| Formula | Space group | Method | Result |
|---|---|---|---|
| TaS (tantalum sulfide) | P63/mmc | HSE06 hybrid DFT | heat of formation -0.8 eV per atom |
| PdCs2F3Cl | Amm2 | HISS | computed lowest direct bandgap 5.048 eV |